{"compound": "C54 titanium disilicide", "space_group": "Fddd", "system": "V_Ti-mediated Mn_Ti diffusion, path: the lowest for long-range travel along one line", "method": "RPBE", "remark": "a rival form or path lies close; not checked against measurements", "migration volume (positive if pressure raises the barrier) [Å³]": 10.0, "slope of the migration barrier with tensile biaxial strain in the (001) plane [meV/%]": -139, "slope of the migration barrier with tensile strain under uniaxial stress along [100] [meV/%]": -66}
{"compound": "amorphous fluorinated silicon oxide (SiOF) with 7 at.% fluorine (simulation cell Si₃₆F₈O₆₈)", "system": "one triplet O2 molecule, at one cell's lowest site, centred 3.02 Å from the nearest atom of the undisturbed glass, closest contact O to F 2.91 Å, at rest", "method": "r²SCAN+rVV10", "remark": "the glass is a bond-switching model; the search can miss sites where the gas takes an electron or reacts", "Bader charge of the molecule [e]": -0.01, "share of the free molecule's spin that stays on it": 1, "bond length in the molecule [Å]": 1.225, "largest displacement of an atom of the glass [Å]": 0.06, "strain energy of the glass [eV]": 0.00}
{"compound": "Si₀.₅Ge₀.₅(100) surface with OH on the Si atom and H on the Ge atom of every dimer, on alternating sides of the dimer row", "system": "etch step (*Ge)(*GeH)(*Si)Si(OH) + HF(g) → (*GeH)(*Si)SiF(OH) + *GeH (HF breaking the Si-Ge back bond), at the Si that starts bonded to O at 1.66, Si at 2.36, Ge at 2.39 and Ge at 2.47 Å, whose 2.39 Å bond breaks, 1.22 nm² cell", "method": "HSE06-D3(BJ)//r²SCAN+rVV10 with a ωB97M-V cluster correction", "remark": "r2SCAN+rVV10 missed its lab check on barriers; one random arrangement of the alloy", "activation barrier (from the adsorbed state) [eV]": 1.89, "transition-state energy (relative to the separated reactants) [eV]": 1.26, "reverse barrier [eV]": 2.03}
{"compound": "HF on Ge(100)(2×1) with a single SH and a single H on each dimer, the SH groups aligned on one side of the row", "system": "coverage 0.78 per nm², intact", "method": "rev-vdW-DF2//r²SCAN+rVV10", "remark": "not checked against measurements", "adsorption energy (negative if bound) [eV]": -0.48}
{"compound": "the reaction Ru(cod)(CO)3* + O* → Ru(CO)3* + cyclo[CH(O)CH2CH2CHCHCH2CH2CH]* on Ru(0001)", "system": "cod: 1,5-cyclooctadiene", "method": "harmonic transition-state theory on rev-vdW-DF2", "remark": "this method missed its lab check on barriers; a ligand is bound by another atom than usual; the barrier may be too low, as DFT didn't follow the whole path; a much lower path may exist; only an estimate, as no saddle converged", "log10 of the forward rate constant in s⁻¹ (200 °C, per site at unit coverages)": -26.3, "log10 of the forward rate constant in s⁻¹ (300 °C, per site at unit coverages)": -19.3, "log10 of the forward rate constant in s⁻¹ (400 °C, per site at unit coverages)": -14.3}
{"compound": "gaseous WMe", "system": "name: methyltungsten", "method": "ωB97M-V//ωB97X-D3(BJ)", "change in the cation's energy on relaxing from the neutral's geometry [eV]": -0.14, "change in the anion's energy on relaxing from the neutral's geometry [eV]": 0.00}
{"compound": "Pca2₁ Hf₀.₅Zr₀.₅O₂", "system": "(111) film at 0% biaxial strain, one quasi-random Hf16Zr16O64 cell, single domain, axis 1 the long one and 3 along the polarization as counted from fluorite", "method": "PBEsol", "remark": "not checked against measurements", "elastic constant C11 [GPa]": 382, "elastic constant C22 [GPa]": 389, "elastic constant C33 [GPa]": 377, "elastic constant C23 [GPa]": 129, "elastic constant C13 [GPa]": 116, "elastic constant C12 [GPa]": 151}
{"compound": "4H-SiC", "space_group": "P63mc", "system": "B on Si's site next to a vacancy of C, in its lowest form at each charge", "method": "HSE06", "remark": "its two charges lie on unlike sites or axes; not checked against measurements", "transition level above valence band (+1/0) [eV]": 2.18, "pressure coefficient of the transition level's height above the valence band (+1/0) [meV/GPa]": 1, "pressure coefficient of the transition level's depth below the conduction band (+1/0) [meV/GPa]": 2}
{"compound": "In cluster with 6 atoms on Mo(110)", "system": "lowest flat-lying form", "method": "r²SCAN+rVV10", "shortest In-In distance within the cluster [Å]": 2.95, "shortest distance to a surface Mo atom [Å]": 2.77, "net Bader charge on the cluster [e]": -0.15, "net Hirshfeld spin moment on the cluster [μB]": 0.0, "adhesion energy against the free cluster frozen in this shape (positive if bound) [eV]": 12.96}
{"compound": "Au at the coincidence interface of Cu(111) with N-terminated TiN(111)", "system": "most stable site, one solute atom per 0.66 nm², matched at 4:3 surface cells, rotated by 30°, TiN strained by -2.4% and -2.4%", "method": "r2SCAN", "remark": "an idealized interface, with no sites tried inside the TiN", "shortest Au-Cu distance from the solute [Å]": 2.59, "Bader charge of the Au solute [e]": -0.58, "Voronoi volume of the Au solute [Å³]": 12.4}
{"compound": "PtSi(011) (Si termination, axes b < a < c) with an OH adlayer", "system": "1.58 nm² cell", "method": "r²SCAN+rVV10//rev-vdW-DF2", "remark": "not checked against measurements; the surface itself rearranges; at best metastable in rev-vdW-DF2; may be far too high, as forms that rebuild the surface were set aside", "mean formation energy per adsorbate (12.7 per nm², against H2O(g) and H2(g)) [eV]": -0.95}
{"compound": "dissociative ionization of gaseous NHCl₂ into NCl₂ + H⁺ + 2 e⁻ by electron impact", "method": "ωB97M-V//ωB97X-D3(BJ)", "remark": "not checked against measurements", "thermochemical threshold energy at 0 K [eV]": 16.83}
{"compound": "gaseous WCl2(NMe2)4", "method": "PBE0-D3(BJ)", "W-Cl distance (centre to ligand) [Å]": 2.424, "shortest W-N distance (centre to ligand) [Å]": 1.965, "longest W-N distance (centre to ligand) [Å]": 1.982, "intrinsic atomic orbital charge on the central W [e]": 1.54, "Bader charge on the central W [e]": 2.67}
{"compound": "amorphous TiO2 with 4.1 OH per nm²", "system": "reaction O-H* + Ru(EtCp)2 → O-Ru(EtCp)* + EtCpH (Ru(EtCp)2 = bis(ethylcyclopentadienyl)ruthenium) at a full inhibitor layer of bis(dimethylamino)dimethylsilane (bound by SiMe2(NMe2)2 + H* → SiC4H12N* + C2H7N; 2.0 per nm²), less one molecule per cell,, 1.46 nm² cell", "method": "r²SCAN+rVV10", "remark": "not checked against measurements; from a constrained structure, not a true saddle; one patch of a glass that a learned potential made", "transition-state energy (relative to the separated reactants) [eV]": 0.24, "activation barrier (from the adsorbed state) [eV]": 1.25, "shift of the transition-state energy by the inhibitor (inhibited less uninhibited surface, each at its best site) [eV]": -0.16}
{"compound": "β-ZrF4(100) with one added ZrF4 unit", "system": "ligand transfer F* + TiCl4 → Cl* + TiFCl3, which hands Cl to the added Zr atom (originally bonded to 6 F), 1.54 nm² cell", "method": "rev-vdW-DF2//r²SCAN+rVV10", "remark": "not checked against measurements", "adsorption energy before reaction (negative if bound) [eV]": -0.62, "reaction energy (from the separated reactants to the separated products) [eV]": 0.09, "reaction energy (from the separated reactants to the adsorbed products, before desorption) [eV]": -0.63, "desorption energy of the gaseous product [eV]": 0.73}
{"compound": "InGaZnO₄ (amorphous, bare surface)", "system": "N atom (bonded to 2 C and Hf) of intact adsorbed Hf(NMe2)4, coverage 0.86 per nm²", "method": "HSE06 ΔSCF on r²SCAN+rVV10 geometries", "remark": "not checked against measurements; one small patch, and a learned potential made the glass; partly dissociated, with a bond stretched by over 18%", "core-level N 1s binding-energy shift (relative to N bonded to 2 C and Hf in gaseous Hf(NMe2)4) [eV]": 0.68}